## Si-Si bond cleavage in Si(SiH3)F2-SiH3 (a cluster model of silicon) by OH⁻ in aqueous solution, extra explicit waters: 2, etchant: 1 M, mechanism: associative
r2SCAN-D4/SMD//B3LYP-D4 results
remark: this method missed its lab check
largest free energy barrier at 25 °C measured from the reactants or any preceding minimum: 40.6 kJ/mol
log10 of the pseudo-first-order Eyring rate constant per bond in s⁻¹ at 25 °C and 1 mol/L etchant: 5.7

## attack of aqueous HF2⁻, accompanied by NH4⁺, that breaks the Ge–Ge bond of the Ge cluster model Ge(GeH3)2(OH)-GeH3, 1 M pre-complexed etchant, +3 explicit H2O, associative route, alternative to the lowest route found
PBE0-D3(BJ)/SMD//B3LYP-D4 results
remark: this method missed its lab check; rough, as a constrained structure stands in for a saddle; ωB97M-V's barriers for Ge and SiGe are far above those from measured etch rates
largest free energy barrier at 25 °C measured from the reactants or any preceding minimum: 142.9 kJ/mol